HSE06 hybrid DFT gives AgPtW (P4/nmm, tetragonal) (remark: without LO-TO splitting) an ω_max(Γ) of 225 1/cm.